Calculated properties

At the HSE06 on r²SCAN geometries level, a Ga atom (bonded to 5 O at 1.86 to 2.19 Å) in amorphous InGaZnO_x (In/Ga/Zn molar ratio 2/2/1) (defect-free, quenched sample 2) (remark: such values missed their lab check; a learned potential made the glass; the sign means little, as η is near 1) shows a ⁷¹Ga QCC (C_Q) of 16.1 MHz.
At the HSE06 on r²SCAN geometries level, a Ga atom (bonded to 4 O; 3.38 Å from the defect) at an O vacancy holding two H (charge +2; as one H on metal and a hydroxyl; the missing O was bonded to 2 In and 1 Zn; nearest metals In at 2.0 Å, In at 2.3 Å, Zn at 2.7 Å, Ga at 3.4 Å and Ga at 3.6 Å) in a-InGaZnO<sub>4</sub> (remark: such values missed their lab check; a learned potential made the glass; the structure isn't a minimum in HSE06; the sign means little, as η is near 1) shows a ⁷¹Ga QCC (C_Q) of 13.9 MHz.
At the HSE06 on r²SCAN geometries level, a Ga atom (bonded to 4 O; 3.70 Å from the defect) at an O vacancy (charge 0; the missing O was bonded to 3 Ga; nearest metals Ga at 1.5 Å, Ga at 1.7 Å, Ga at 2.3 Å, Ga at 3.1 Å and Zn at 3.1 Å) in amorphous InGaZnO_x (In/Ga/Zn molar ratio 1/4/1) (remark: such values missed their lab check; a learned potential made the glass; the sign means little, as η is near 1) shows a ⁷¹Ga QCC (C_Q) of -28.6 MHz.
At the r²SCAN level, a Ga atom (with a share of the trapped electrons; neighbours O at 1.92, 1.95 and 2.20 Å; nearest metal Ga at 2.81 Å; 1.52 Å from the defect) at an O vacancy holding one H (charge -1; as H on metal; the missing O was bonded to 1 In and 3 Ga; nearest metals Ga at 1.5 Å, Ga at 2.1 Å, Ga at 2.1 Å, In at 2.3 Å and In at 3.5 Å) in amorphous In-Ga oxide (In:Ga = 1:5) (remark: such values missed their lab check; a learned potential made the glass; metals trap two of the electrons, and in HSE06 such forms are almost never as stable as charge +1; the sign means little, as η is near 1) shows a ⁷¹Ga QCC (C_Q) of -20.1 MHz and an electric field gradient asymmetry parameter of 0.97.
According to HSE06 on r²SCAN geometries, a Ga atom (neighbours O at 1.83, 1.88 and 1.94 Å; H at 1.57 Å; nearest metal Zn at 3.04 Å; 1.57 Å from the defect) at an O vacancy holding one H (charge -1; as H on metal; the missing O was bonded to 1 Ga and 3 Zn; nearest metals Zn at 1.4 Å, Zn at 1.4 Å, Zn at 1.6 Å, Zn at 3.4 Å and Zn at 3.4 Å) in amorphous InGaZnO_x (In/Ga/Zn molar ratio 1/3/6) (remark: such values missed their lab check; a learned potential made the glass; metals trap two of the electrons, and in HSE06 such forms are almost never as stable as charge +1) has a ⁷¹Ga QCC (C_Q) of 24.6 MHz and an electric field gradient asymmetry parameter of 0.62.
According to LAK on r²SCAN geometries, a Ga atom (bonded to 5 O; 2.79 Å from the defect) at an O vacancy holding one H (charge -1; as H on metal; the missing O was bonded to 1 Ga and 3 Zn; nearest metals Zn at 1.7 Å, Zn at 1.8 Å, Zn at 2.3 Å, Ga at 2.8 Å and In at 3.5 Å) in amorphous InGaZnO_x (In/Ga/Zn molar ratio 1/2/1) (remark: such values missed their lab check; a learned potential made the glass; metals trap two of the electrons, and in HSE06 such forms are almost never as stable as charge +1) has a ⁷¹Ga QCC (C_Q) of -24.8 MHz.
According to HSE06 on r²SCAN geometries, a Ga atom (bonded to 4 O; 2.97 Å from the defect) at an O vacancy (charge +2; the missing O was bonded to 3 In; nearest metals In at 2.3 Å, In at 2.4 Å, In at 2.7 Å, Ga at 3.0 Å and Zn at 3.1 Å) in amorphous In-Ga-Zn oxide (In:Ga:Zn = 4:2:3) (remark: such values missed their lab check; a learned potential made the glass; includes a lasting rearrangement of the glass) has a ⁷¹Ga QCC (C_Q) of 18.6 MHz.
At the HSE06 on r²SCAN geometries level, a Ga atom (bonded to 4 O; 3.32 Å from the defect) at interstitial H (charge +1; as a hydroxyl; nearest metals Ga at 2.4 Å, Zn at 2.4 Å, Ga at 2.6 Å, Ga at 3.1 Å and Ga at 3.2 Å) in amorphous Ga-Zn-O with Ga:Zn = 5:1 (remark: such values missed their lab check; a learned potential made the glass) shows a ⁷¹Ga QCC (C_Q) of -18.2 MHz.
At the r²SCAN level, a Ga atom (with a share of the trapped electrons; neighbours O at 1.92, 1.97, 2.00 and 2.10 Å; nearest metal Ga at 2.43 Å; 5.37 Å from the defect) at interstitial H (charge -1; as a hydroxyl; nearest metals Ga at 2.4 Å, Ga at 2.4 Å, Ga at 2.5 Å, Ga at 2.8 Å and Ga at 3.2 Å) in a-Ga<sub>2</sub>O<sub>3</sub> (remark: such values missed their lab check; a learned potential made the glass; metals trap two of the electrons, and in HSE06 such forms are almost never as stable as charge +1; includes a lasting rearrangement of the glass; the sign means little, as η is near 1) shows a ⁷¹Ga QCC (C_Q) of -21.4 MHz and an electric field gradient asymmetry parameter of 0.98.
According to LAK on r²SCAN geometries, a Ga atom (bonded to 5 O; 3.58 Å from the defect) at interstitial H (charge +1; as a hydroxyl; nearest metals In at 2.4 Å, Ga at 2.6 Å, In at 2.7 Å, In at 2.9 Å and Ga at 3.2 Å) in amorphous In-Ga oxide (In:Ga = 3:1) (remark: such values missed their lab check; a learned potential made the glass) has a ⁷¹Ga QCC (C_Q) of 11.8 MHz.
According to r²SCAN with semicore states, a Ga atom (bonded to 4 O at 1.80 to 1.86 Å) in amorphous InGaZnO_x (In/Ga/Zn molar ratio 3/1/2) (defect-free, quenched sample 3) (remark: such values missed their lab check; a learned potential made the glass) has a ⁷¹Ga QCC (C_Q) of -11.9 MHz.
At the HSE06 on r²SCAN geometries level, a Ga atom (bonded to 4 O; 2.23 Å from the defect) at an O vacancy (charge +2; the missing O was bonded to 2 Ga and 1 Zn; nearest metals Zn at 1.9 Å, Ga at 2.2 Å, Zn at 2.5 Å, Zn at 2.6 Å and Ga at 2.9 Å) in amorphous InGaZnO_x (In/Ga/Zn molar ratio 1/1/2) (remark: such values missed their lab check; a learned potential made the glass; includes a lasting rearrangement of the glass) shows a ⁷¹Ga QCC (C_Q) of 30.8 MHz.